Na₂ZrS₃ (space group C2/m); DFT (r2SCAN); magnetic moment 0.0 μ_B/atom